amorphous phase of In-Ga-Zn-O with 1:4:1 cation stoichiometry, random atom, defect-free | r2SCAN ΔSCF (remark: not checked against measurements; a learned potential made the glass) | average O 1s BE shift for the 3 sites with 2 Ga and 1 Zn nearest neighbors (vs. the O mean in the defect-free film): 0.23 eV | mean O 1s core-level binding-energy shift over the 7 sites bonded to 3 Ga (relative to the O mean in the defect-free film): 0.13 eV | average O 1s BE shift for the 3 sites with 1 In and 2 Ga nearest neighbors (vs. the O mean in the defect-free film): 0.05 eV | Zn 2p BE shift vs. the defect-free film's Zn mean (average of 4 sites): 0.30 eV | Zn 2p chemical shift with respect to the average Zn 2p binding energy in the defect-free film, lowest of 4 sites: 0.01 eV | XPS binding-energy shift of Zn 2p from the zinc average in the defect-free film (highest value among 4 sites): 0.65 eV